Computed values

C13H16ClNOS (P-1) was studied in r²SCAN+rVV10, where its electron occupation of the 2p subshell per carbon atom equals 2.8, its C 2p-band center vs. VBM (occupied states) equals -4.58 eV, its electron occupation of the 1s subshell per hydrogen atom equals 0.7, its H 1s-band center vs. VBM (occupied states) equals -5.16 eV, its electron occupation of the 2p subshell per oxygen atom equals 4.8 and its O 2p-band center vs. VBM (occupied states) equals -3.18 eV.